DFT results

With LAK on r²SCAN geometries, we obtain for an O atom (bonded to 2 In and 1 Ga; 3.99 Å from the defect) at an O vacancy holding two H (charge 0; as two H on metals; the missing O was bonded to 2 In and 2 Zn; nearest metals Zn at 2.1 Å, In at 2.2 Å, Zn at 2.6 Å, In at 3.2 Å and Ga at 3.4 Å) in amorphous InGaZnO4 of low density (5.24 g/cm³) (remark: such values missed their lab check; a learned potential made the glass; includes a lasting rearrangement of the glass) a quadrupole coupling C_Q of ¹⁷O of 4.62 MHz. With r²SCAN, we obtain for an O atom (bonded to 3 In and 1 Zn; 2.59 Å from the defect) at an O vacancy holding one H (charge +1; as H on metal; the missing O was bonded to 3 In; nearest metals In at 2.0 Å, In at 2.3 Å, In at 2.5 Å, Zn at 3.6 Å and In at 3.7 Å) in amorphous In-Ga-Zn oxide (In:Ga:Zn = 3:1:2) (remark: such values missed their lab check; a learned potential made the glass) a quadrupole coupling C_Q of ¹⁷O of -2.36 MHz and a field-gradient asymmetry η of 0.77. Calculations on an O atom (bonded to 2 In and 2 Zn at 1.94 to 2.32 Å) (the higher in coupling of 2 such) in amorphous In-Ga-Zn oxide (In:Ga:Zn = 2:1:3) (defect-free, quenched sample 2) with HSE06 on r²SCAN geometries (remark: such values missed their lab check; a learned potential made the glass) yield a quadrupole coupling C_Q of ¹⁷O of -1.39 MHz. Calculations on an O atom (bonded to 2 In and 2 Zn; 2.80 Å from the defect) at interstitial H (charge -1; as H on metal; nearest metals In at 1.8 Å, In at 2.0 Å, In at 2.9 Å, In at 2.9 Å and In at 3.0 Å) in amorphous In-Zn mixed oxide with a molar In-to-Zn ratio of 1:1 with HSE06 on r²SCAN geometries (remark: such values missed their lab check; a learned potential made the glass; usually not the lowest form at this charge) yield a quadrupole coupling C_Q of ¹⁷O of -1.34 MHz. With LAK on r²SCAN geometries, we obtain for an O atom (bonded to 4 Zn; 2.91 Å from the defect) at an O vacancy holding one H (charge +1; as H on metal; the missing O was bonded to 4 Zn; nearest metals Zn at 1.8 Å, Zn at 1.9 Å, Zn at 1.9 Å, Zn at 2.7 Å and Ga at 3.8 Å) in amorphous Ga-Zn mixed oxide with a molar Ga-to-Zn ratio of 1:5 (remark: such values missed their lab check; a learned potential made the glass) a quadrupole coupling C_Q of ¹⁷O of -1.83 MHz. Calculations on an O atom (bonded to 3 In and 1 Ga; 3.23 Å from the defect) at an O vacancy (charge 0; the missing O was bonded to 3 In and 1 Zn; nearest metals In at 1.9 Å, In at 2.0 Å, In at 2.4 Å, Zn at 2.7 Å and Ga at 3.6 Å) in a-In–Ga–Zn–O with cation ratio In:Ga:Zn = 4:1:1 with r²SCAN (remark: such values missed their lab check; a learned potential made the glass; it may ionize in a larger cell) yield a quadrupole coupling C_Q of ¹⁷O of -2.05 MHz and a field-gradient asymmetry η of 0.61. Calculations on an O atom (bonded to 2 In and 1 Zn; to 3 In and 1 Zn without the defect; 3.18 Å from the defect) at interstitial H (charge -1; as H on metal; nearest metals Ga at 1.6 Å, Zn at 2.1 Å, Zn at 3.0 Å, In at 3.2 Å and Zn at 3.3 Å) in a-In–Ga–Zn–O with cation ratio In:Ga:Zn = 1:1:2 with HSE06 on r²SCAN geometries (remark: such values missed their lab check; a learned potential made the glass; usually not the lowest form at this charge; includes a lasting rearrangement of the glass) yield a quadrupole coupling C_Q of ¹⁷O of 4.09 MHz. With LAK on r²SCAN geometries, we obtain for an O atom (bonded to 1 In and 2 Ga; 2.84 Å from the defect) at an O vacancy holding one H (charge +1; as H on metal; the missing O was bonded to 3 In and 1 Ga; nearest metals Ga at 1.7 Å, In at 2.2 Å, In at 2.5 Å, Ga at 3.3 Å and In at 3.4 Å) in amorphous In-Ga oxide (In:Ga = 3:1) (remark: such values missed their lab check; a learned potential made the glass) a quadrupole coupling C_Q of ¹⁷O of 5.14 MHz. Calculations on an O atom (bonded to 2 Ga and 1 Zn; 3.00 Å from the defect) at interstitial H (charge +1; as a hydroxyl; nearest metals Ga at 2.2 Å, Ga at 2.3 Å, Ga at 2.6 Å, Ga at 2.8 Å and Ga at 3.4 Å) in amorphous Ga-Zn mixed oxide with a molar Ga-to-Zn ratio of 2:1 with LAK on r²SCAN geometries (remark: such values missed their lab check; a learned potential made the glass) yield a quadrupole coupling C_Q of ¹⁷O of 4.95 MHz. Calculations on an O atom (bonded to 4 In; 3.47 Å from the defect) at an O vacancy holding one H (charge +1; as H on metal; the missing O was bonded to 2 In and 1 Ga; nearest metals In at 1.9 Å, In at 2.1 Å, Ga at 2.6 Å, Ga at 3.1 Å and Ga at 3.3 Å) in amorphous In-Ga mixed oxide with a molar In-to-Ga ratio of 2:1 with HSE06 on r²SCAN geometries (remark: such values missed their lab check; a learned potential made the glass) yield a quadrupole coupling C_Q of ¹⁷O of 1.81 MHz. With r²SCAN, we obtain for an O atom (bonded to 2 In and 1 Ga at 1.87 to 2.23 Å) in a-In–Ga–Zn–O with cation ratio In:Ga:Zn = 2:1:1 (defect-free, quenched sample 1) (remark: such values missed their lab check; a learned potential made the glass) a quadrupole coupling C_Q of ¹⁷O of 4.18 MHz and a field-gradient asymmetry η of 0.34. Calculations on an O atom (bonded to 2 Ga and 1 Zn; 3.78 Å from the defect) at interstitial H (charge -1; as a hydroxyl; nearest metals Zn at 2.4 Å, Ga at 2.5 Å, Ga at 2.6 Å, In at 2.8 Å and Ga at 2.8 Å) in amorphous In-Ga-Zn oxide (In:Ga:Zn = 2:1:2) with r²SCAN (remark: such values missed their lab check; a learned potential made the glass; the structure isn't a minimum in HSE06; it may ionize in a larger cell; metals trap two of the electrons, and in HSE06 such forms are almost never as stable as charge +1; includes a lasting rearrangement of the glass) yield a quadrupole coupling C_Q of ¹⁷O of 5.01 MHz and a field-gradient asymmetry η of 0.88. With r²SCAN, we obtain for an O atom (bonded to 2 Ga and 1 Zn at 1.83 to 2.06 Å) in a-In–Ga–Zn–O with cation ratio In:Ga:Zn = 1:3:2 (defect-free, quenched sample 4) (remark: such values missed their lab check; a learned potential made the glass) a quadrupole coupling C_Q of ¹⁷O of 5.35 MHz and a field-gradient asymmetry η of 0.53. Calculations on an O atom (bonded to 2 In and 1 Ga at 1.83 to 2.16 Å) in amorphous In-Ga mixed oxide with a molar In-to-Ga ratio of 1:1 (defect-free, quenched sample 2) with HSE06 on r²SCAN geometries (remark: such values missed their lab check; a learned potential made the glass) yield a quadrupole coupling C_Q of ¹⁷O of -2.77 MHz. With LAK on r²SCAN geometries, we obtain for an O atom (bonded to 3 In at 2.07 to 2.08 Å) in a-In–Ga–Zn–O with cation ratio In:Ga:Zn = 10:1:1 (defect-free, quenched sample 2) (remark: such values missed their lab check; a learned potential made the glass) a quadrupole coupling C_Q of ¹⁷O of 5.26 MHz. With r²SCAN, we obtain for an O atom (bonded to 2 Ga and 2 Zn at 1.83 to 2.42 Å) in a-In–Ga–Zn–O with cation ratio In:Ga:Zn = 4:2:3 (defect-free, quenched sample 2) (remark: such values missed their lab check; a learned potential made the glass) a quadrupole coupling C_Q of ¹⁷O of 2.21 MHz and a field-gradient asymmetry η of 0.67. With LAK on r²SCAN geometries, we obtain for an O atom (bonded to 2 In and 2 Zn; 3.56 Å from the defect) at an O vacancy (charge +2; the missing O was bonded to 2 In and 2 Zn; nearest metals In at 2.2 Å, Zn at 2.3 Å, Zn at 2.4 Å, In at 2.6 Å and Zn at 3.4 Å) in amorphous In-Zn mixed oxide with a molar In-to-Zn ratio of 1:2 (remark: such values missed their lab check; a learned potential made the glass; includes a lasting rearrangement of the glass) a quadrupole coupling C_Q of ¹⁷O of 1.71 MHz. Calculations on an O atom (bonded to 3 In at 2.07 to 2.11 Å) in amorphous In-Zn mixed oxide with a molar In-to-Zn ratio of 5:1 (defect-free, quenched sample 1) with r²SCAN with semicore states (remark: such values missed their lab check; a learned potential made the glass) yield a quadrupole coupling C_Q of ¹⁷O of 7.88 MHz. With r²SCAN with semicore states, we obtain for an O atom (bonded to 1 In and 2 Ga at 1.85 to 2.14 Å) in a-In–Ga–Zn–O with cation ratio In:Ga:Zn = 1:2:1 (defect-free, quenched sample 2) (remark: such values missed their lab check; a learned potential made the glass) a quadrupole coupling C_Q of ¹⁷O of 5.37 MHz.